We ran HSE06 on r2SCAN geometries on a Zn atom (bonded to 4 O; 2.44 Å from the defect) at interstitial H (charge -1; as a hydroxyl; nearest metals Zn at 2.4 Å, Ga at 2.6 Å, In at 2.6 Å, In at 2.7 Å and Ga at 2.9 Å) in low-density a-InGaZnO4 model with ρ = 5.24 g·cm⁻³ (remark: such values missed their lab check; a learned potential made the glass; metals trap two of the electrons, and in HSE06 such forms are almost never as stable as charge +1) and found that its ⁶⁷Zn quadrupole coupling constant (C_Q) is 13.0 MHz.